DFT results

HSE06 on r²SCAN geometries predicts that an O atom (bonded to 1 In, 1 Ga and 2 Zn; 3.37 Å from the defect) at interstitial H (charge -1; as a hydroxyl; nearest metals Ga at 2.3 Å, Zn at 2.5 Å, In at 2.7 Å, In at 2.8 Å and Zn at 2.8 Å) in amorphous indium gallium zinc oxide with an atomic ratio of In:Ga:Zn = 2:1:1 (remark: such values missed their lab check; a learned potential made the glass; it may ionize in a larger cell; metals trap two of the electrons, and in HSE06 such forms are almost never as stable as charge +1; includes a lasting rearrangement of the glass; the sign means little, as η is near 1) has a ¹⁷O NMR quadrupolar coupling parameter C_Q of 1.01 MHz.
HSE06 (partly with r²SCAN force constants) + T-matrix and Boltzmann transport predicts that Sb on Ga's site in α-Ga2O3 (space group R-3c) (neutral, averaged over directions) (remark: the same calculation in r2SCAN missed its lab check) has a lattice thermal conductivity at 300 K for a defect concentration of 1 × 10¹⁷ cm⁻³ of 14.7 W m-1 K-1, a phononic thermal conductivity at 300 K with 1 × 10¹⁸ defects per cubic centimeter of 14.7 W m-1 K-1, a phononic thermal conductivity at 300 K with 1 × 10¹⁹ defects per cubic centimetre of 14.4 W m-1 K-1, a lattice thermal conductivity at 300 K for a defect concentration of 1 × 10²⁰ cm⁻³ of 12.6 W m-1 K-1 and a lattice thermal conductivity (LTC) with 1 × 10^21 defects/cm^3 at T = 300 K of 7.80 W m-1 K-1.
RPBE on rescaled r²SCAN geometries gives a free-standing [100] NW (diameter 0.79 nm) of titanium trialuminide (space group #139) (D022 structure, 12 atoms per repeat, as Al9Ti3, 300 K, current along the wire) (remark: not checked against measurements; very sensitive to the Fermi level) a ballistic quantum conductance at ΔE$_{F}$ = -0.2 eV of 2.88 G₀, a ballistic quantum conductance at ΔE$_{F}$ = -0.1 eV of 2.79 G₀, a ballistic quantum conductance at ΔE$_{F}$ = +0.1 eV of 1.89 G₀ and a ballistic quantum conductance at ΔE$_{F}$ = +0.2 eV of 2.45 G₀.
PBEsol on HSE06 geometries gives an iron substitutional on hafnium in monoclinic hafnium oxide (space group #14) (charge -1, spin 5/2, about C1 symmetry, nucleus: O with 3 Hf at 2.13 to 2.24 Å and 1 Fe at 2.17 Å, 2.17 Å from the atom with the most spin) a ¹⁷O Fermi contact term of -8.60 MHz, a ¹⁷O dipolar hyperfine coupling T (A∥ = a$_{iso}$ + 2T) of -2.25 MHz, a ¹⁷O quadrupole coupling constant of -1.16 MHz and a spin-up minus spin-down electron count in the atom's Voronoi cell of 0.092 electrons.
HSE06 on r²SCAN+rVV10 geometries predicts that wurtzite AlN with Mg on 25% of the cation sites and Zr on 25% of the cation sites (stress-free, one quasi-random Al24Mg12Zr12N48 cell) (remark: this method missed its lab check) has a calculated electronic band gap (counting any defect levels) of 2.9 eV.
PBEsol gives Mn_5/α-cristobalite SiO$_{2}$(101) with 4.9 single Si–OH groups per nm² (non-reacted adsorption configuration) (remark: the same calculation in r2SCAN+rVV10 missed its lab check; rests on an intact structure that is metastable against reacting with the surface; its magnetic state differs between methods; the flat form isn't level) an energy of the heaped or upright form less the flat-lying form of -1.24 eV.
HSE06-D3(BJ)//r²SCAN+rVV10 predicts that the reaction B2H6(g) → BH3* + BH3(g) (dissociative adsorption; one BH3 stays on the Ga atom) at the two atoms of one dimer (bare Si and bare Ga) on otherwise hydrogen-covered silicon (001)-(2×1) surface (cell cross-section 2.36 nm² parallel to the surface) (remark: not checked against measurements) has a ΔE$_{ads}$ before reaction (negative if bound) of -0.43 eV and a reaction energy after desorption of the gaseous product, relative to the separated reactants of 0.44 eV.
HSE06 on r²SCAN geometries gives an O atom (bonded to 2 Ga and 1 Zn; 3.61 Å from the defect) at an O vacancy (charge +2; the missing O was bonded to 1 In, 2 Ga and 1 Zn; nearest metals Ga at 1.9 Å, Ga at 2.0 Å, Zn at 2.1 Å, In at 2.5 Å and Zn at 3.7 Å) in low-density amorphous InGaZnO$_{4}$ (5.24 g/cm³) (remark: such values missed their lab check; a learned potential made the glass; includes a lasting rearrangement of the glass) a ¹⁷O NMR quadrupolar coupling parameter C_Q of 4.17 MHz.
PBEsol on HSE06 geometries predicts that the complex formed by a substitutional germanium impurity and an interstitial cobalt atom in diamond cubic silicon (space group #227) (charge +1, spin 1, about C2v symmetry, nucleus: Si with 4 Si at 2.35 to 2.39 Å and 1 Co at 2.42 Å, 2.42 Å from the atom with the most spin, mean of 2 alike) has a spin-up minus spin-down electron count in the atom's Voronoi cell of 0.050 electrons.
r²SCAN+rVV10 with HSE06 band edges + a hydrogenic model with r²SCAN's band mass gives an yttrium substitutional on tin in α-tin monoxide (remark: an unsure finite-size correction; this method missed its lab check) a (+/0) charge transition level above the VBM of 0.26 eV and a (+/0) charge transition level below the CBM of 0.01 eV.
HSE06 gives interstitial C near the interface of SiO2 on 4H-SiC(1-100) (5.7 Å into the amorphous SiO2 from interface 1, bonded to 1 O + 1 Si at charge +2, bonded to 1 O + 2 Si at charge -2, Fermi level at the VBM of 4H-SiC, against graphite) (remark: one site in one model; not checked against measurements) a defect formation energy in charge state +1 of 3.68 eV.
harmonic transition-state theory on RPBE//rev-vdW-DF2 gives the reaction CH2C(C)CH2O* → CH2C(C)CHO* + H* on Ru(10-15) a log10 k$_{f}$(200 °C) in s⁻¹ of 4.3, a log10 k$_{f}$(300 °C) in s⁻¹ of 5.8, a log10 k$_{f}$(400 °C) in s⁻¹ of 6.8 and a 300 °C reverse rate constant per site at unit coverages, log10(k/s⁻¹) of 2.5.
PBEsol (partly with r²SCAN force constants) + T-matrix and Boltzmann transport gives an oxygen substitutional on carbon in 4H-silicon carbide (polytype 4H, site C_h, q = +2, N$_{def}$ = 1E20 cm^-3, carrier scattering excluded, direction-averaged) (remark: the same calculation in r2SCAN missed its lab check on dopants that give free carriers; the defect's scattering is probably a little low) a phonon thermal conductivity at 200 K of 435 W m-1 K-1, a phonon thermal conductivity at 400 K of 173 W m-1 K-1 and a phonon thermal conductivity at 600 K of 113 W m-1 K-1.
RPBE//rev-vdW-DF2 predicts that the reaction SiHF3* → SiHF2* + F* on Mo(111) (remark: not checked against measurements) has a ΔE$_{r}$ (each adsorbed species calculated separately) of -1.59 eV.
r²SCAN-D4//ωB97X-D3(BJ) predicts that dissociative electron attachment to gas-phase CF$_{3}$SH yielding CF$_{2}$SH⁻ + F (parent molecule: trifluoromethanethiol) (remark: not checked against measurements) has a 0 K thermochemical threshold energy of 3.71 eV.
HSE06-D3(BJ)//r²SCAN+rVV10 predicts that Hf(NO3)4 adsorbed on Cu$_{2}$O(100) with bridging OH at an areal density of 5.6/nm², standing in for copper's native oxide (cell footprint 1.43 nm²) (remark: not checked against measurements) has an E$_{ads}$ of the molecule (negative = bound) of -1.70 eV.
r2SCAN gives the Mo(110)/ZrN(001)/Mo(110) stack (bcc Mo, 4 atomic planes of rocksalt ZrN) (stacking sequence from the bottom, 6:4:6 surface-cell match, coherency strain at most 2%, relative azimuthal rotation of close-packed rows between neighbours 11° then 11°) (remark: an idealized interface) a lower molybdenum net Bader charge per unit area of -1.2 e/nm², a net charge per unit area of the ZrN from Bader analysis of 2.3 e/nm² and an areal Bader charge density of the top Mo of -1.2 e/nm².
scalar-relativistic PBE0 gives the P–Cd pair (neutral atoms, isolated) (pair energy minus the sum of the isolated-atom energies, lowest state found) (remark: not checked against measurements) a potential energy of interaction with the atoms 2 Å apart of 1.142 eV, a potential energy of interaction with the atoms 2.2 Å apart of 0.277 eV, a potential energy of interaction with the atoms 2.4 Å apart of -0.223 eV and a potential energy of interaction with the atoms 2.6 Å apart of -0.351 eV.
B2GP-PLYP-D3(BJ)//ωB97X-D3(BJ) predicts that gaseous PtCl(CO) (name: carbonylchloroplatinum) (remark: not checked against measurements) has an ionization energy without geometry relaxation of 10.31 eV, an adiabatic ionization potential of 9.83 eV, an E(neutral) − E(anion) with both at the neutral equilibrium geometry of 3.61 eV, an EA_adiab of 3.81 eV and an E(neutral) − E(anion) at the anion's equilibrium geometry of 3.93 eV.
ωB97M-V//ωB97X-D3(BJ) predicts that gaseous IrH(NH2)Cl3 (remark: a ground state's spin is unsure) has a ground-state spin multiplicity (2S+1) of 1.
scalar-relativistic r²SCAN predicts that the Sc–Rb pair (neutral atoms, isolated) (interaction energy as a fraction of the bare internuclear repulsion, lowest state identified) (remark: not checked against measurements) has an interatomic screening function at 2 Å separation of 0.000671, an interatomic screening function at 2.2 Å separation of 0.000357, an interatomic screening function at 2.4 Å separation of 0.000177, an interatomic screening function at 2.6 Å separation of 6.14e-05, an interatomic screening function at 2.8 Å separation of -1.77e-05 and an interatomic screening function at 3 Å separation of -7.04e-05.
r²SCAN+rVV10 predicts that perovskite SrTiO$_{3}$ with 3 Sr replaced by Ba in a supercell of 4 formula units (lowest arrangement found, (110) film at -2% biaxial strain, space group Pmm2, pseudocubic axes a ≤ b) (remark: not checked against measurements; for one orientation of the dopants; omits the quantum motion that keeps real SrTiO3 non-polar; includes local shifts around the defects) has an avg. Ti polar shift ∥ a of 0.099 angstrom, an average b-axis polar displacement of titanium atoms of 0.099 angstrom and a mean polar off-centring of titanium along the c axis of 0.000 angstrom.
transition-state theory on PBE0-D3(BJ) with Lindemann falloff predicts that the gas-phase reaction Sc(Me-amd)Cp2 → Sc(CH3)Cp2 + CH3NCNCH3 (Me-amd: N,N'-dimethylacetamidinate) (remark: the same calculation in ωB97M-V missed its lab check on main-group rates; the saddle lies below the separated products; a bond opens before this saddle, over an unknown barrier) has a log10 of the upper-bound first-order rate constant (s⁻¹) at 300 °C under 100 Pa of N$_{2}$ of -9.3.
ωB97M-V//ωB97X-D3(BJ) predicts that dissociative electron capture by gaseous SiH$_{2}$(SH) to give SiH(SH) + H⁻ (remark: not checked against measurements) has a 0 K thermochemical threshold energy of 1.39 eV.
r2SCAN predicts that an H atom (neighbours In at 1.87 Å (which has 4 O), In at 1.96 Å (4 O); nearest O at 2.57 and 2.68 Å) at an O vacancy holding one H (charge +1; as H on metal; the missing O was bonded to 3 In; nearest metals In at 2.0 Å, In at 2.1 Å, In at 2.5 Å, Ga at 3.2 Å and In at 3.5 Å) in amorphous indium gallium oxide with an atomic In:Ga ratio of 1:1 (remark: such values missed their lab check, which had only other elements; a learned potential made the glass) has a ²H C_Q of 0.055 MHz and a quadrupolar asymmetry of 0.23.
ωB97X-D3(BJ) gives gaseous YCl3 a permanent dipole moment of 0.06 D.
RPBE predicts that Ge on Ta's site in Ta (space group Im-3m) (remark: the same calculation in PBEsol missed its lab check) has a relaxation volume ΔV$_{rel}$ of -2.8 Å3, a formation energy sensitivity to equibiaxial tensile strain in the (110) plane, ∂E$_{form}$/∂ε of 32 meV/% and a ∂E$_{form}$/∂ε for [100] uniaxial loading with free lateral relaxation, tensile strain positive of 8 meV/%.
rev-vdW-DF2//r²SCAN+rVV10 predicts that atomic N adsorbed on hydroxylated bixbyite Y2O3(111), with 3.1 bridging OH per nm² (0.52/nm² coverage) (remark: not checked against measurements; a bond of the surface opens) has an E$_{ads}$ (negative for stable adsorption) of -2.24 eV and a binding energy relative to ½ N$_{2}$ (negative = more stable than ½ N$_{2}$) of 2.92 eV.
r²SCAN-D4/SMD//B3LYP-D4 predicts that HF$_{2}$⁻-induced Si–N bond scission at the SiF$_{2}$-NH unit of the silicon nitride model ring SiF$_{2}$NH(SiH$_{2}$NH)$_{2}$ in water (with 3 extra explicit water molecules and 1 M etchant, via an associative route) (remark: this method missed its lab check) has a relative Gibbs energy of the pre-reactive complex (25 °C, separated reactants as zero) of 23.1 kJ/mol, a Gibbs free energy of the first transition state (Si-F bond formation and H transfer) relative to the separated reactants at 25 °C of 40.6 kJ/mol, a Gibbs free energy of the first intermediate (adduct) relative to the separated reactants at 25 °C of 11.2 kJ/mol, a ΔG‡ of TS2 (Si–O bond making with H transfer, 25 °C) measured from the separated reactants of 54.5 kJ/mol, a ΔG(separated reactants → adduct Int2) at 25 °C of -9.9 kJ/mol and a G$_{rel}$ of the 3rd TS (Si–N bond scission with H transfer, T = 25 °C, zero at isolated reactants) of 2.3 kJ/mol.
CCSD(T)//ωB97X-D3(BJ) predicts that BClBr⁺ formation from gas-phase BClBr$_{2}$ (e⁻ + BClBr$_{2}$ → BClBr⁺ + Br + 2e⁻) (remark: not checked against measurements) has a 0 K thermochemical threshold energy of 11.43 eV.
rev-vdW-DF2//r²SCAN+rVV10 gives the reaction [C4H9S]* + AlMe2(OiPr) → Me* + [C4H9S]AlMe(OiPr) (AlMe2(OiPr) = isopropoxodimethylaluminium) at a full inhibitor layer of butanethiol (bound by BuSH → C4H9S* + ½ H2; 6.1 per nm²) on bare Cu(111) (1.48 nm² cell) (remark: not checked against measurements; from a constrained structure, not a true saddle) an apparent activation energy relative to the separated reactants of 3.48 eV and an activation energy from the adsorbed state of 3.83 eV.
PBE0-D3(BJ)//ωB97X-D3(BJ) gives gaseous Sb(vinyl)2 (name: divinylantimony) (remark: not checked against measurements) an ionization energy without geometry relaxation of 7.20 eV, an adiabatic ionization potential of 7.19 eV, an E(neutral) − E(anion) with both at the neutral equilibrium geometry of 1.18 eV, an EA_adiab of 1.31 eV and an E(neutral) − E(anion) at the anion's equilibrium geometry of 1.30 eV.